First-principles data

[r²SCAN] AsSbSeTe2, nanosheet, cell parameters taken from ScSbSeTe2 (remark: doubtful): electron affinity = 5.14 eV
[GGA-PBE] BiSbIBr5, nanosheet (remark: doubtful): electron affinity = 4.33 eV
[HSE03] MnSb2F12, nanosheet, uniaxial ΔL/L0 = +1.5% along the in-plane direction orthogonal to a shortest lattice vector: electron affinity = 5.48 eV
[GGA-PBE] HfSSe, nanosheet: electron affinity = 4.96 eV
[GGA-PBE] GeBiSbS4, nanosheet, under an in-plane biaxial strain of +1% (remark: doubtful): electron affinity = 5.12 eV
[GGA-PBE] Bi3SbSe6, nanosheet, uniaxial ΔL/L0 = +1% along the in-plane direction orthogonal to a shortest lattice vector: electron affinity = 4.80 eV
[GGA-PBE] tin cadmium sulfide SnCdS2, nanosheet, cell parameters taken from SnCdSe2 (remark: doubtful): electron affinity = 4.15 eV
[PBEsol+U] cadmium manganese chloride CdMnCl4, nanosheet, under an in-plane biaxial strain of +3.6%: electron affinity = 4.00 eV
[PBE0@PBE] Mo3S4Te2, nanosheet, +1.6% uniaxial strain along the shortest lattice vector, other dimensions fixed (remark: doubtful): electron affinity = 2.75 eV
[r²SCAN] silver bromide AgBr, nanosheet: electron affinity = 4.47 eV
[GGA-PBEsol] TeMoO6, nanosheet, under an in-plane biaxial strain of +1.5% (remark: doubtful): electron affinity = 7.63 eV
[HSEsol] GaHO2, nanosheet: electron affinity = 2.63 eV
[LDA] SnBiSbTe4, nanosheet, uniaxial ΔL/L0 = +1% along the in-plane direction orthogonal to a shortest lattice vector: electron affinity = 4.70 eV
[r²SCAN] WS2, sheet, +1% uniaxial strain in its plane, at right angles to a shortest lattice vector: electron affinity = 4.10 eV
[HSE] BiSbSTe2, nanosheet, under an in-plane biaxial strain of +0.5%: electron affinity = 4.43 eV
[GGA-PBEsol] PbBrI, nanosheet (remark: doubtful): electron affinity = 3.89 eV
[GGA-PBEsol] tungsten selenide WSe2, nanosheet, under an in-plane biaxial strain of -1%: electron affinity = 3.49 eV
[GGA-PBE] molybdenum telluride MoTe2, nanosheet: electron affinity = 3.81 eV
[vdW-DF-cx] P, sheet: electron affinity = 4.25 eV
[GGA-PBEsol] Sn3PbO4, sheet, -1.6% uniaxial strain in its plane, at right angles to a shortest lattice vector (remark: doubtful): electron affinity = 2.72 eV
[MS2] SnO, sheet: electron affinity = 2.56 eV
[GGA-PBE] lead selenide PbSe, nanosheet, under an in-plane biaxial strain of -1.2%: electron affinity = 3.17 eV
[GGA-PBE] WMoS2Se2, sheet, +1.6% biaxial strain in its plane (remark: doubtful): electron affinity = 3.95 eV
[GGA-PBEsol] MgP2SnS6, nanosheet, under an in-plane biaxial strain of -1.6%: electron affinity = 3.81 eV
[GGA-PBE] HfZrS2Se2, sheet, +1% biaxial strain in its plane: electron affinity = 5.21 eV
[HSE] WSeTe, nanosheet, under an in-plane biaxial strain of +1.5% (remark: doubtful): electron affinity = 3.39 eV
[BLYP] ScSb3Te6, nanosheet (remark: doubtful): electron affinity = 4.03 eV
[rev-vdW-DF2] GeSb2S4, sheet (remark: doubtful): electron affinity = 6.33 eV
[HSE06@PBE] gallium selenide GaSe, nanosheet: electron affinity = 3.36 eV
[GGA-PBEsol] ordered AlSe0.5S0.5, nanosheet, under an in-plane biaxial strain of +3%: electron affinity = 4.10 eV
[LDA] Pb2SSe, sheet (remark: doubtful): electron affinity = 3.23 eV
[r2SCAN+rVV10] Mo2SSe3, sheet (remark: doubtful): electron affinity = 3.94 eV